DFT results

formula	symmetry	case	functional	result
Cd5 S2 Se2 Te1	I-4m2, #119	under biaxial strain of +1.5% in the (100) plane	DFT-PBEsol	mean atomic volume 28.3 Å³/atom
Ca1 Hf1 O6 Sr1 Ti1	F-43m, #216	fixed SrCaHfZrO₆ cell	DFT-PBEsol	computed minimum vertical band gap 2.284 eV
Al2 Ga2 In1 Sb5	Cm, #8	-	PET-OMAD-S (machine-learned potential)	mean atomic volume 29.9 Å³/atom
Co1 Cu1 Ti6	P-6m2, #187	-	WC	near-Fermi-level density of states (DOS, window half-width ≈ 0.2 eV) 1.376 states/eV per atom; maximum spin magnetic moment on a single atom 0.001 Bohr magnetons